Simulation summary

Compound, Space group, System, Theory, Remark, Result
Sc6PtTe2 (scandium platinum telluride), P31m, "neutral Pt-on-Sc antisite (11-fold site), 27-site supercell", HSE06, -, DOS within ~0.4 eV of EF 0.622 states/eV per atom
Y2HfO5 (yttrium hafnium oxide), Cmcm, "(001)-oriented surface, 16.1 Å slab", LDA, doubtful: it includes the strain energy of another functional's geometry, surface energy σ 1.5 J/m^2